First-principles data

* a-InGaZnO4 (cooling rate 270 K/ps), O atom (bonded to 1 In, 1 Ga and 2 Zn; 3.03 Å from the defect) at an O vacancy (charge +2; the missing O was bonded to 1 In and 3 Zn; nearest metals Zn at 1.9 Å, Zn at 2.1 Å, In at 2.6 Å, Zn at 2.9 Å and Ga at 3.3 Å): LAK on r2SCAN geometries (remark: such values missed their lab check; a learned potential made the glass; includes a lasting rearrangement of the glass) ¹⁷O quadrupolar coupling constant C_Q -2.64 MHz